crystal; space group; functional; compression modulus [GPa]
KCsTe; F-43m; DFT-PBEsol; 13
Zn2AgRu; P4/mmm; DFT-PBEsol; 167
CsRb3Ca4As2Sb2; I4mm; SevenNet-0+D3(BJ) (machine-learned potential); 19
Al6WMoTi4; C2/m; DFT-PBEsol; 141
Rh5W; P-62m; DFT-PBEsol; 311
Mo3V; Fm-3m; PET-OMat-S (machine-learned potential); 237
Ta4Cr3; P6/mmm; DFT-PBEsol; 235
ZnRu2Sc3; P4/mmm; PET-OMat-S (machine-learned potential); 102